monoclinic Ta11Nb (space group No. 12), neutral vacant tantalum site (VTa) (site 2 of 5), supercell size: 36 atoms, chemical potential limit: Ta-rich
functional: PET-MAD-S 1.6 (machine-learned potential)
formation energy: 2.86 eV

hexagonal FeCoSi (space group No. 189), neutral vacant iron site (VFe), 27-atom supercell, referenced to the pure elements
functional: AM05
remark: doubtful: it includes the strain energy of another functional's geometry
formation energy: 1.85 eV

hexagonal ScRu6P4 (space group No. 187), neutral vacant ruthenium site (VRu) (4-fold site), 33-atom supercell, referenced to the pure elements
functional: r2SCAN+SOC
formation energy: 1.36 eV

HfV3Ga2N2 (space group P3m1), neutral Ga vacancy (next to 6 Ga, 3 Hf and 3 V), 32-atom cell, from the pure elements
functional: HSE06 hybrid DFT
remark: doubtful: it includes the strain energy of another functional's geometry
formation energy: 2.71 eV

trigonal Zr8Ga4CN3 (space group No. 164), neutral vacant zirconium site (VZr) (site 3 of 4), 48-atom supercell, referenced to the pure elements
functional: PET-OMat-S (machine-learned potential)
formation energy: 3.12 eV

ScHf2Pt2 (space group P4/mbm), neutral Pt vacancy, 30-atom cell, from the pure elements
functional: r2SCAN meta-GGA
formation energy: 3.59 eV

monoclinic BaAg12 (space group No. 12), neutral silver self-interstitial (Ag(i)), supercell size: 26 atoms, chemical potential limit: Ba-rich
functional: r2SCAN+SOC
remark: doubtful: it includes the strain energy of another functional's geometry
formation energy: 1.03 eV

monoclinic Pb4S2SeTe (space group No. 6), neutral vacant selenium site (VSe), 32-atom supercell, referenced to the pure elements
functional: r2SCAN+rVV10
formation energy: 2.68 eV

rhombohedral Pb8SSe3Te4 (space group No. 166), neutral hydrogen interstitial (H(i)), 32-atom supercell, referenced to the pure elements
functional: BEEF-vdW
remark: doubtful: it includes the strain energy of another functional's geometry
formation energy: 1.38 eV

tetragonal Fe2GaSi (space group No. 123), neutral nitrogen interstitial (N(i)), 32-atom supercell, referenced to the pure elements
functional: DFT (PBEsol)
formation energy: 0.70 eV

orthorhombic BaHgSnS4 (space group No. 40), neutral tin antisite on the mercury site (SnHg), 28-atom supercell, referenced to the pure elements
functional: PET-OMat-S (machine-learned potential)
formation energy: -0.22 eV

Pt3Se4 (space group R-3m), neutral C interstitial, 28-atom cell, Se-rich
functional: rVV10
formation energy: 3.76 eV

orthorhombic Pt3Ni2CuAl6 (space group No. 65), neutral aluminum antisite on the nickel site (AlNi), 24-atom supercell, referenced to the pure elements
functional: HSE06 hybrid DFT
remark: doubtful: it includes the strain energy of another functional's geometry
formation energy: 1.52 eV

monoclinic Ge2Si9C (space group No. 8), neutral vacant silicon site (VSi) (site 5 of 5), 36-atom supercell, referenced to the pure elements
functional: r2SCAN meta-GGA
formation energy: 2.59 eV

monoclinic CoPdAs6 (space group No. 12), neutral vacant palladium site (VPd), 32-atom supercell, referenced to the pure elements
functional: DFT (PBEsol)
formation energy: 2.24 eV

HfSnGe2O8 (space group Imm2), neutral H interstitial, 36-atom cell, from the pure elements
functional: rev-vdW-DF2
remark: doubtful: it includes the strain energy of another functional's geometry
formation energy: 1.07 eV

cubic TaNbMoRh (space group No. 216), neutral vacant rhodium site (VRh), 32-atom supercell, referenced to the pure elements
functional: OFR2
remark: doubtful: it includes the strain energy of another functional's geometry
formation energy: 2.76 eV

monoclinic SrPb2Ti3O9 (space group No. 6), neutral vacant lead site (VPb) (site 1 of 2), 30-atom supercell, referenced to the pure elements
functional: r2SCAN meta-GGA
formation energy: 4.46 eV

Ga3Al5P4As4 (space group R3m), neutral As-on-Ga antisite (next to 1 As and 3 P), 48-atom cell, from the pure elements
functional: OFR2
remark: doubtful: it includes the strain energy of another functional's geometry
formation energy: 2.31 eV

trigonal CsAu3S2 (space group No. 164), neutral vacant cesium site (VCs), 36-atom supercell, referenced to the pure elements
functional: DFT-LDA
remark: doubtful: it includes the strain energy of another functional's geometry
formation energy: 3.74 eV

Hf2Fe3Sn (space group P63/mmc), neutral Fe-on-Sn antisite, 36-atom cell, from the pure elements
functional: DFT (PBEsol)
formation energy: 0.45 eV

tetragonal PdNiGe (space group No. 129), neutral helium interstitial (He(i)), 24-atom supercell, referenced to the pure elements
functional: HSE06 hybrid DFT
remark: doubtful: it includes the strain energy of another functional's geometry
formation energy: 3.44 eV

Cd2Hg2STe3 (space group P3m1), neutral Cd vacancy (next to 4 Te), 32-atom cell, from the pure elements
functional: DFT-LDA
remark: doubtful: it includes the strain energy of another functional's geometry
formation energy: 2.28 eV

tetragonal Ni8In2Bi (space group No. 123), neutral vacant nickel site (VNi) (site 3 of 3), 44-atom supercell, referenced to the pure elements
functional: MACE-MPA-0 (machine-learned potential)
formation energy: 0.37 eV

tetragonal Ti2Ir6B (space group No. 123), neutral iridium antisite on the titanium site (IrTi), 36-atom supercell, referenced to the pure elements
functional: DFT (PBEsol)
formation energy: 4.76 eV

tetragonal Ti2NbSn (space group No. 123), neutral titanium antisite on the tin site (TiSn), 32-atom supercell, referenced to the pure elements
functional: MS-PBEl
remark: doubtful: it includes the strain energy of another functional's geometry
formation energy: 1.97 eV

trigonal CdHgZnTe3 (space group No. 156), neutral zinc antisite on the mercury site (ZnHg) (site 1 of 2), 36-atom supercell, referenced to the pure elements
functional: PET-MAD-S 1.6 (machine-learned potential)
formation energy: -0.78 eV

In4Ga3AlSb8 (space group Pm), neutral Sb vacancy (site 2 of 8), 32-atom cell, from the pure elements
functional: DFT (PBEsol)
formation energy: 2.15 eV

hexagonal YNi2Al3 (space group No. 191), neutral vacant aluminum site (VAl) (site 1 of 2), 36-atom supercell, referenced to the pure elements
functional: DFT (PBEsol)
formation energy: 2.93 eV

orthorhombic InGaB2P4 (space group No. 38), neutral gallium self-interstitial (Ga(i)), 32-atom supercell, referenced to the pure elements
functional: r2SCAN+SOC
remark: doubtful: it includes the strain energy of another functional's geometry
formation energy: 3.26 eV

Ba2TiNbO6 (space group P4/mmm), neutral Ti interstitial, 30-atom cell, from the pure elements
functional: LAK
remark: doubtful: it includes the strain energy of another functional's geometry
formation energy: 6.21 eV

rhombohedral BaHf4S8 (space group No. 166), neutral argon interstitial (Ar(i)), 26-atom supercell, referenced to the pure elements
functional: PET-OMat-S (machine-learned potential)
formation energy: 0.58 eV